At the r²SCAN on HSE06 geometries level, a substitutional Zr impurity at the Si site next to H in an interstitial position (Zr(Si)–Hᵢ) in alpha-quartz SiO₂ (charge 0, spin 1/2, about C1 symmetry, nucleus: Zr with 4 O at 1.93 to 2.19 Å, part of the defect and with the most spin) (remark: hardly checked against measurements for such a metal; this charge is never the stable one; much of the isotropic part may be the PAW potential's error; the isotropic part is numerically unsure by about 3 MHz; the orbital term is left out, and may be large; the isotropic part lacks core polarization; in a test radical the isotropic part was over 25% off the all-electron value) shows an a_iso(⁹¹Zr) of -303 MHz.